Computed values

silicon on the Al sublattice at the Σ3 (111)[1-10] symmetric tilt grain boundary in NiAl with the CsCl structure, 1.76 solute atoms per nm² | RPBE (remark: not checked against measurements) | minimum E_seg with respect to an equivalent bulk NiAl site (negative if bound): -0.16 eV
interstitial oxygen in an a-HfO2 stack contacted on both sides by TaN(001) electrodes, 1.9 Å from the electrode's outer plane at interface 2, 8.0×10¹³ per cm² | r2SCAN (remark: one site in one model; includes a wider rearrangement of the stack; only its sign was checked against measurements) | electron Schottky barrier shift (positive if the effective work function rises): -0.12 eV
substitutional molybdenum on an niobium site in a-Ni60Nb40, mean over sites | RPBE on r2SCAN geometries (remark: not checked against measurements; a learned potential made the glass; some hops differ from the host atom's; only 2 sites gave a value; sites were chosen for an easy hop of the host's atom) | binding energy to a neighboring Nb vacancy (positive = attractive): -0.15 eV
gaseous P4⁺, doublet, cation of: tetraphosphorus | ωB97X-D3(BJ) | smallest phosphorus-phosphorus bond distance: 2.134 Å | largest bonded P–P distance: 2.344 Å
a-InGaZnO (In:Ga:Zn = 2:2:1), O atom (bonded to 4 In at 2.18 to 2.27 Å), defect-free, quenched sample 8 | LAK on r2SCAN geometries (remark: such values missed their lab check; a learned potential made the glass) | ¹⁷O quadrupolar coupling constant C_Q: -0.97 MHz
gas-phase ligand exchange MoH2Cp2 + AlCl3 → MoHCp2Cl + AlHCl2 | r2SCAN-D4//ωB97X-D3(BJ) (remark: not checked against measurements) | H(products) − H(reactants) at 298 K: 86.1 kJ/mol
a-Ga2O3, O atom (bonded to 3 Ga; 3.52 Å from the defect) at an O vacancy (charge +2; the missing O was bonded to 3 Ga; nearest metals Ga at 2.1 Å, Ga at 2.4 Å, Ga at 3.0 Å, Ga at 3.2 Å and Ga at 3.5 Å) | HSE06 on r2SCAN geometries (remark: such values missed their lab check; a learned potential made the glass; the structure isn't a minimum in HSE06; includes a lasting rearrangement of the glass) | ¹⁷O quadrupolar coupling constant C_Q: 6.27 MHz
monoclinic HfO2 (P21/c), B on Hf's site, charge -1 | r2SCAN (remark: such values missed their lab check) | initial-state O 1s ΔBE referenced to the defect-free host (1 atom, distance to defect center 1.6 Å, algebraic minimum over 2 nonequivalent sites at that distance): 0.53 eV | initial-state O 1s core-level binding energy shift relative to the pristine crystal, averaged over 2 atoms at 1.6 Å from the defect center (higher value of 2 inequivalent site types at that distance): 0.61 eV | initial-state shift in O 1s core-electron binding energy (ΔCEBE) from its perfect-crystal value, for a single atom 2.7 Å from the defect center: -0.89 eV | initial-state O 1s ΔBE referenced to the defect-free host (1 atom, distance to defect center 2.8 Å, algebraic minimum over 2 nonequivalent sites at that distance): -0.99 eV | initial-state O 1s core-level binding energy shift relative to the pristine crystal, averaged over 2 atoms at 2.8 Å from the defect center (higher value of 2 inequivalent site types at that distance): -0.84 eV | initial-state shift in O 1s core-electron binding energy (ΔCEBE) from its perfect-crystal value, for a single atom 3.2 Å from the defect center: -0.07 eV
gaseous AsN⁺, doublet, cation of: arsenic mononitride | ωB97X-D3(BJ) | energy of zero-point vibrations: 0.063 eV | vibrational wavenumber in the harmonic approximation: 1013 cm⁻¹
Cl/Si(001)-(2×1) with rebonded SB-type steps, reaction SiH2(g) + Cl* → SiH2Cl* (insertion in a surface bond) at a surface Si atom that is rebonded to a step, 4.73 nm² cell | transition-state theory on rev-vdW-DF2//r2SCAN+rVV10 (remark: not checked against measurements; a higher saddle may lie on the way) | log10[k(400 °C)/s⁻¹], starting from the adsorbed state: 5.3 | log10[k(600 °C)/s⁻¹], starting from the adsorbed state: 7.1 | log10[k(800 °C)/s⁻¹], starting from the adsorbed state: 8.3 | log10[k(1000 °C)/s⁻¹], starting from the adsorbed state: 9.1
hydroxylated α-cristobalite SiO2(101) (4.9 OH/nm², single silanols), etch step (*O)3Sn(OH) + HF(g) → (*O)3SnF + H2O(g) (HF replacing OH; Sn in place of the reacting Si atom), 1.63 nm² cell | r2SCAN+rVV10 (remark: the saddle covers only a later part of the step) | calculated electronic band gap of the thin slab in the transition structure, with surface states included: 4.56 eV
interstitial Ni in amorphous Ni50Zr50, relaxed from the largest voids, mean over sites | RPBE on r2SCAN geometries (remark: the same calculation in r2SCAN missed its lab check; a learned potential made the glass; some hops end in hardly any well; single hops understate the barrier to diffusion) | activation energy of the lowest-barrier elementary jump: 0.67 eV
the reaction SiBr2Cl2* → SiBr2Cl* + Cl* on Si-terminated C54-TiSi2(111) | RPBE//rev-vdW-DF2 | transition-state energy referenced to the vapour-phase reactant: 1.06 eV
nitrogen substituting for oxygen together with added hydrogen near the amorphous HfO2/amorphous InGaZn4O7 interface, 0.5 Å into the amorphous InGaZn4O7 from interface 1 | HSE06 (remark: one site in one model; shallow levels aren't counted; the passivant doesn't stay bonded at the defect; a nearby site is lower; a lower state of another sort isn't counted; includes a wider rearrangement of the stack; its depth differs with its charge) | stable charge state at the a-InGaZn4O7 VBM: 4 e | stable charge state at the CBM of amorphous InGaZn4O7: 0.00 e
Ir(111) surface with a 1/4 ML (2×2) oxygen overlayer in fcc hollow sites, Si atom (bonded to 2 H, and to O and Ir of the surface) of intact adsorbed SiH2, coverage 0.98 per nm² | PBEsol ΔSCF on r2SCAN+rVV10 geometries (remark: not checked against measurements; at best metastable, as a reacted form is lower; a bond of the surface opens) | Si 2p3/2 chemical shift from silicon bonded to 2 H in the free SiH2 molecule, vacuum-referenced by adding the adsorbate-free surface's work function: -3.16 eV
W(110) with 0.9 Cl per nm² on its terrace, etch step *WO2 + *Cl → WO2Cl(g) (the W is an adatom, and takes Cl from the terrace), 1.13 nm² cell | RPBE//r2SCAN+rVV10 (remark: not checked against measurements; a higher saddle may lie on the way) | ΔE‡: 1.06 eV | reverse barrier height referenced to the adsorbed products: 0.31 eV
otherwise bare Si(001)-(2×1), reaction I* + H* → HI(g) (recombinative desorption) at the two atoms of one dimer (Ge-I and Ge-H), 2.36 nm² cell | r2SCAN+rVV10 (remark: not checked against measurements) | reaction energy to the separated products: 2.31 eV | ΔE_rxn (adsorbed products, before desorption): 1.73 eV | desorption energy E_des (gaseous product): 0.57 eV
polar orthorhombic (Pca21) ZrO2 with Y on 6.25% of the cation sites and compensating vacancies on 1.56% of the O sites, (001) film at -3% biaxial strain, one quasi-random Zr30Y2O63 cell | r2SCAN (remark: not checked against measurements) | calculated energy gap (counting any defect levels): 3.80 eV
interstitially O-doped asymmetric Σ75 52.2° (3 -4 0)/(2 -11 10) GB of CsCl-type RuAl, site ranked 41 of 127 from the most stable by a learned potential, 0.75 solute atoms per nm² | r2SCAN (remark: not checked against measurements) | segregation energy relative to the most stable site in bulk RuAl (negative if bound): -0.46 eV
one Bi atom on free-standing monolayer 1H-MoTe2 with one Te vacancy in the upper face, where it lands from below | r2SCAN+rVV10 | QB(Bi): 0.25 e | local magnetic moment on the Bi atom from Hirshfeld partitioning: 1.80 μ_B | total spin magnetic moment: 1 μ_B | shortest Bi–Te interatomic distance: 2.92 Å
reaction SiF3(OSi(OSiH3)3) + H2O = SiF3(OH) + Si(OH)(OSiH3)3 (aqueous, as written), undissociated molecules at 1 mol/L in pure water, no explicit solvent | ωB97M-V/SMD//B3LYP-D4 (remark: checked against only a few measurements) | ΔG at 25 °C: -4.7 kJ/mol | ΔE_rxn (electronic): 16.9 kJ/mol
breakdown of SiF3CH3 already adsorbed on ruthenium (0001) into CH3* and SiF3* | RPBE//rev-vdW-DF2 | transition-state energy referenced to the vapour-phase reactant: 1.57 eV
OH-covered Cu2O(100) (5.6 bridging OH per nm²), a model for native Cu oxide, HfCl4 adsorbed on a full inhibitor layer of 3-hexyne (bound by hexyne + H* → C6H11*; 2.8 per nm²), less one molecule per cell,, 1.43 nm² cell | transition-state theory on HSE06-D3(BJ)//r2SCAN+rVV10 (remark: not checked against measurements; with estimated vibrations) | Arrhenius activation energy Ea,des for desorption of the intact molecule, T = 250 °C: 1.21 eV | base-10 logarithm of the rate constant for desorption of the intact molecule in s⁻¹ at 150 °C: 2.7 | base-10 logarithm of the rate constant for desorption of the intact molecule in s⁻¹ at 250 °C: 5.5 | base-10 logarithm of the rate constant for desorption of the intact molecule in s⁻¹ at 350 °C: 7.3
Pca2_1 Hf0.5Zr0.5O2(001) ferroelectric capacitor with TaN(110) top and bottom electrodes in short circuit, 8 cation planes thick, ordered alloy, rock-salt TaN strained to fit the film, abrupt single-domain model, polarization counted from cubic fluorite | PBEsol on r2SCAN+rVV10 geometries (remark: the same calculation in r2SCAN+rVV10 missed its lab check; includes any change in the interface's bonding) | n-type SBH difference between polarization states (away from minus toward the electrode): 0.61 eV